compound & case & theory & remark & energy released on trapping interstitial hydrogen from 5.5 Å inside the silicon (positive if bound, Fermi energy at the silicon valence band top) [eV] & BE vs. interstitial H at depth 5.5 Å in Si (E_F at Si midgap, positive = bound) [eV] & E_bind w.r.t. interstitial H lying 5.5 Å into the Si (ε_F = E_CBM of Si, positive if exothermic) [eV] \\
\hline
complex of hydrogen with silicon-site platinum close to where Si4O5N2 meets (001)-oriented Si & in the silicon, 3.4 Å away from interface 1 & r²SCAN & one site in one model; not checked against measurements & 0.95 & 1.25 & 1.52 \\